At the PET-OMat-S+D3(BJ) (machine-learned potential) level, MgPbN2 (R-3m) (remark: without LO-TO splitting) shows a highest zone-center phonon frequency of 489 cm-1.
At the PBEsol+D3(BJ)-ATM level, zinc-blende beryllium sulfide (uniaxial [001] strain of -3%, laterally clamped) (remark: without LO-TO splitting) shows a highest zone-center phonon frequency of 621 cm-1.